When CaAu₂(SO₄)₄ [No. 12] is calculated with hybrid DFT (HSE06), the optical permittivity ε_opt is 2.93, the index of refraction (n) is 1.71, the optical anisotropy Δn is 0.374, the normal-incidence reflectance below the band gap is 0.069 and the electronic polarizability αe is 30.8 Å³ per formula unit.
When the strontium zinc hafnium sulfide Sr₂ZnHfS₅ [No. 36] is calculated with DFT (r2SCAN), the optical permittivity ε_opt is 5.73, the ionic permittivity is 15.9, the index of refraction (n) is 2.39, the optical anisotropy Δn is 0.213, the normal-incidence reflectance below the band gap is 0.169 and the electronic polarizability αe is 30.0 Å³ per formula unit.
When Na₂Cu₅Si₄O₁₄ [No. 2] is calculated with hybrid DFT (HSE06), the optical permittivity ε_opt is 2.99, the index of refraction (n) is 1.73, the optical anisotropy Δn is 0.164, the normal-incidence reflectance below the band gap is 0.071 and the electronic polarizability αe is 28.5 Å³ per formula unit.
We ran hybrid DFT (HSE06) on the magnesium aluminum oxide Mg₃Al₁₄O₂₄ [No. 8] and found that its optical permittivity ε_opt is 2.90, its index of refraction (n) is 1.70, its optical anisotropy Δn is 0.011, its normal-incidence reflectance below the band gap is 0.068 and its electronic polarizability αe is 35.6 Å³ per formula unit.
We ran r2SCAN+U and HSE06 on CoW(PO4)2 [P21/m] and found that its optical permittivity ε_opt is 3.31, its ionic permittivity is 3.90, its index of refraction (n) is 1.82, its optical anisotropy Δn is 0.074, its normal-incidence reflectance below the band gap is 0.085 and its electronic polarizability αe is 14.8 Å³ per formula unit.
When Zn2Pt3O8 [C2/m] is calculated with hybrid DFT (HSE06), the optical permittivity ε_opt is 5.55, the index of refraction (n) is 2.35, the optical anisotropy Δn is 0.496, the normal-incidence reflectance below the band gap is 0.163 and the electronic polarizability αe is 21.6 Å³ per formula unit.
We ran hybrid DFT (HSE06) on Cs₂Ni(NO₃)₄ [No. 2] and found that its optical permittivity ε_opt is 2.30, its index of refraction (n) is 1.52, its optical anisotropy Δn is 0.056, its normal-incidence reflectance below the band gap is 0.042 and its electronic polarizability αe is 21.9 Å³ per formula unit.
We ran hybrid DFT (HSE06) on the manganese indium aluminum selenide MnInAlSe₄ [No. 82] and found that its optical permittivity ε_opt is 5.75, its index of refraction (n) is 2.40, its optical anisotropy Δn is 0.005, its normal-incidence reflectance below the band gap is 0.169 and its electronic polarizability αe is 27.1 Å³ per formula unit.
When Sr3Lu4O9 [R32] is calculated with DFT (r2SCAN) (remark: has imaginary modes), the optical permittivity ε_opt is 3.75, the index of refraction (n) is 1.94, the optical anisotropy Δn is 0.034, the normal-incidence reflectance below the band gap is 0.102, the electronic polarizability αe is 28.0 Å³ per formula unit and the wavenumber of the highest-lying longitudinal polar phonon is 680 cm-1.
When Ca₂FeTeO₆ [No. 2] is calculated with r2SCAN+U and HSE06, the optical permittivity ε_opt is 3.76, the ionic permittivity is 12.0, the index of refraction (n) is 1.94, the optical anisotropy Δn is 0.018, the normal-incidence reflectance below the band gap is 0.102 and the electronic polarizability αe is 13.8 Å³ per formula unit.
When Ba₂Zn₂As₂O [No. 12] is calculated with DFT (r2SCAN), the optical permittivity ε_opt is 8.38, the ionic permittivity is 14.2, the index of refraction (n) is 2.90, the optical anisotropy Δn is 0.339, the normal-incidence reflectance below the band gap is 0.237 and the electronic polarizability αe is 27.1 Å³ per formula unit.
When BiAsO₃ [No. 14] is calculated with hybrid DFT (HSE06), the optical permittivity ε_opt is 4.86, the index of refraction (n) is 2.20, the optical anisotropy Δn is 0.084, the normal-incidence reflectance below the band gap is 0.141 and the electronic polarizability αe is 10.0 Å³ per formula unit.
We ran hybrid DFT (HSE06) on Na3MnF6 [P21/c] and found that its optical permittivity ε_opt is 2.00, its index of refraction (n) is 1.42, its optical anisotropy Δn is 0.038, its normal-incidence reflectance below the band gap is 0.030 and its electronic polarizability αe is 7.41 Å³ per formula unit.
We ran hybrid DFT (HSE06) on the calcium zirconium oxide CaZrO₃ [No. 63] and found that its optical permittivity ε_opt is 4.00, its index of refraction (n) is 2.00, its optical anisotropy Δn is 0.020, its normal-incidence reflectance below the band gap is 0.111 and its electronic polarizability αe is 7.81 Å³ per formula unit. In the lab, CaZrO3 (orthorhombic perovskite, Pnma) shows a refractive index of 2.05 (at 589 nm, least principal value).
We ran hybrid DFT (HSE06) on NaAlP2S6 [Fdd2] and found that its optical permittivity ε_opt is 4.12, its index of refraction (n) is 2.03, its optical anisotropy Δn is 0.290, its normal-incidence reflectance below the band gap is 0.116 and its electronic polarizability αe is 28.7 Å³ per formula unit.
We ran hybrid DFT (HSE06) on the copper zinc nickel fluoride CuZnNiF₆ [No. 102] and found that its optical permittivity ε_opt is 2.44, its index of refraction (n) is 1.56, its optical anisotropy Δn is 0.013, its normal-incidence reflectance below the band gap is 0.048 and its electronic polarizability αe is 7.82 Å³ per formula unit.
We ran DFT (r2SCAN) on GeB₃ [No. 74] and found that its optical permittivity ε_opt is 10.4, its ionic permittivity is 1.41, its index of refraction (n) is 3.22, its optical anisotropy Δn is 0.434, its normal-incidence reflectance below the band gap is 0.277 and its electronic polarizability αe is 7.69 Å³ per formula unit.
When SbO(AsO4) [C2/c] is calculated with hybrid DFT (HSE06), the optical permittivity ε_opt is 3.20, the index of refraction (n) is 1.79, the optical anisotropy Δn is 0.086, the normal-incidence reflectance below the band gap is 0.080 and the electronic polarizability αe is 9.48 Å³ per formula unit.
We ran r2SCAN and r2SCAN+rVV10 on CH₄CsN₃ [No. 62] and found that its optical permittivity ε_opt is 3.02, its index of refraction (n) is 1.74, its optical anisotropy Δn is 0.106, its normal-incidence reflectance below the band gap is 0.073, its electronic polarizability αe is 9.39 Å³ per formula unit and its wavenumber of the highest-lying longitudinal polar phonon is 3444 cm-1.
We ran hybrid DFT (HSE06) on Ba2TaVO6 [I4/mmm] and found that its optical permittivity ε_opt is 4.75, its index of refraction (n) is 2.18, its optical anisotropy Δn is 0.048, its normal-incidence reflectance below the band gap is 0.138 and its electronic polarizability αe is 17.6 Å³ per formula unit.
We ran DFT (r2SCAN) on the silver tin phosphide Ag₃SnP₇ [No. 11] and found that its optical permittivity ε_opt is 14.3, its ionic permittivity is 1.09, its index of refraction (n) is 3.78, its optical anisotropy Δn is 0.356, its normal-incidence reflectance below the band gap is 0.338 and its electronic polarizability αe is 43.0 Å³ per formula unit.
When the calcium titanium fluoride CaTi₂F₁₀ [No. 5] is calculated with DFT (r2SCAN) (remark: has imaginary modes), the optical permittivity ε_opt is 2.18, the index of refraction (n) is 1.48, the optical anisotropy Δn is 0.010, the normal-incidence reflectance below the band gap is 0.037, the electronic polarizability αe is 13.8 Å³ per formula unit and the wavenumber of the highest-lying longitudinal polar phonon is 797 cm-1.
We ran DFT (PBEsol) on Ba(O2)3 [C2/c] (remark: has imaginary modes) and found that its optical permittivity ε_opt is 6.37, its index of refraction (n) is 2.52, its optical anisotropy Δn is 0.729, its normal-incidence reflectance below the band gap is 0.187, its electronic polarizability αe is 19.0 Å³ per formula unit and its wavenumber of the highest-lying longitudinal polar phonon is 1253 cm-1.
We ran hybrid DFT (HSE06) on Ba₃SrSb₂O₉ [No. 2] and found that its optical permittivity ε_opt is 3.42, its index of refraction (n) is 1.85, its optical anisotropy Δn is 0.022, its normal-incidence reflectance below the band gap is 0.089 and its electronic polarizability αe is 26.2 Å³ per formula unit.
We ran DFT (r2SCAN) on Sr2ZrO4 [Pbam] and found that its optical permittivity ε_opt is 3.80, its ionic permittivity is 22.0, its index of refraction (n) is 1.95, its optical anisotropy Δn is 0.092, its normal-incidence reflectance below the band gap is 0.104 and its electronic polarizability αe is 12.1 Å³ per formula unit.
When the lanthanum titanium oxide La₄Ti₃O₁₂ [No. 2] is calculated with hybrid DFT (HSE06), the optical permittivity ε_opt is 4.84, the index of refraction (n) is 2.20, the optical anisotropy Δn is 0.094, the normal-incidence reflectance below the band gap is 0.141 and the electronic polarizability αe is 33.1 Å³ per formula unit.
We ran hybrid DFT (HSE06) on LaYO₂(O₂) [No. 8] and found that its optical permittivity ε_opt is 3.77, its index of refraction (n) is 1.94, its optical anisotropy Δn is 0.097, its normal-incidence reflectance below the band gap is 0.102 and its electronic polarizability αe is 9.72 Å³ per formula unit.
We ran hybrid DFT (HSE06) on ilmenite-type MnSnO₃ and found that its optical permittivity ε_opt is 3.99, its index of refraction (n) is 2.00, its optical anisotropy Δn is 0.069, its normal-incidence reflectance below the band gap is 0.111 and its electronic polarizability αe is 7.21 Å³ per formula unit.
When the calcium bismuth fluoride Ca₂BiF [No. 14] is calculated with r2SCAN and r2SCAN+rVV10, the optical permittivity ε_opt is 7.71, the ionic permittivity is 11.1, the index of refraction (n) is 2.78, the optical anisotropy Δn is 0.159, the normal-incidence reflectance below the band gap is 0.221 and the electronic polarizability αe is 17.1 Å³ per formula unit.
When Sr₂SnO₂S₂ [No. 12] is calculated with DFT (r2SCAN), the optical permittivity ε_opt is 4.69, the ionic permittivity is 12.7, the index of refraction (n) is 2.17, the optical anisotropy Δn is 0.249, the normal-incidence reflectance below the band gap is 0.136 and the electronic polarizability αe is 18.4 Å³ per formula unit.
We ran r2SCAN and r2SCAN+rVV10 on the potassium sulfide K₂S₅ [No. 19] and found that its optical permittivity ε_opt is 4.21, its ionic permittivity is 2.68, its index of refraction (n) is 2.05, its optical anisotropy Δn is 0.133, its normal-incidence reflectance below the band gap is 0.119 and its electronic polarizability αe is 22.0 Å³ per formula unit.
When K2PtSe2 [Immm] is calculated with r2SCAN and r2SCAN+rVV10, the optical permittivity ε_opt is 5.56, the ionic permittivity is 3.04, the index of refraction (n) is 2.36, the optical anisotropy Δn is 0.953, the normal-incidence reflectance below the band gap is 0.164 and the electronic polarizability αe is 19.0 Å³ per formula unit.